{"formula": "monoclinic Al6 Co3 Cu2 Ni1", "sg": "No. 6", "xc": "DFT-r2SCAN", "mean Co–neighbor distance (8 nearest neighbors) [Å]": 2.470, "mean Cu–neighbor distance (8 nearest neighbors) [Å]": 2.515}